Relaxed structures from a DFT study of the aqueous oxidation of the Ge-Ge bond of GeH(GeH3)(OH)-GeH3 (a cluster model of germanium) by H2O2; 3 further explicit waters

They can include metastable forms and fragments. Learned potentials proposed many of the starting structures.

An intermediate (3 Ge, 16 H and 6 O atoms, singlet), relaxed in B3LYP-D4 in a continuum of water:
25
pbc="F F F"
O -3.084 1.867 1.728
Ge -1.531 1.102 0.955
Ge -2.351 -1.009 0.049
Ge 0.005 0.988 2.848
O 0.614 0.355 -0.103
O 0.528 0.556 -1.551
O 1.515 -2.136 0.096
O 2.762 1.596 -2.213
O 0.48 -1.824 -2.386
H -3.438 1.297 2.428
H -1.3 2.234 -0.061
H -1.511 -2.196 0.563
H -2.305 -1.029 -1.494
H -3.819 -1.248 0.476
H 0.898 2.246 2.923
H 0.927 -0.246 2.767
H -0.792 0.898 4.169
H 1.431 0.973 -1.822
H 0.474 -0.403 -1.971
H 2.483 -2.12 0.127
H 1.231 -1.172 0.11
H 2.848 2.497 -1.859
H 3.505 1.104 -1.826
H -0.44 -2.137 -2.401
H 0.87 -2.193 -1.551
